Computed values

When AuSbTa6 in Pm-3, cubic is calculated with SevenNet-0 (machine-learned potential) (remark: doubtful: the cell and its end members may not have kept one structure), the energy of mixing from Ta3Sb and Ta3Au in the Pm-3n structure is -8.712 meV/atom.